DFT results

crystal	space group	case	functional	calculated energy band gap [eV]
CdRhSr2N	P4/mmm, #123	at the lattice parameters of Sr2RhZnN	MS0	0.00